When the reaction AlI3* → AlI2* + I* on Al-terminated γ-TiAl(110) precovered with 4.4 N(CH3)2 per nm² (periodic surface cell of 1.37 square nanometres) is calculated with rev-vdW-DF2 (remark: the saddle has no imaginary mode on a rigid slab; the layer rearranges into a higher form than its reference, and a lower one may exist), the length of the breaking Al-I bond in the transition state is 2.98 Å, the total net Bader charge of the adsorbed species in the TS geometry is -0.19 e and the zero-point energy correction to the forward activation energy is -0.01 eV.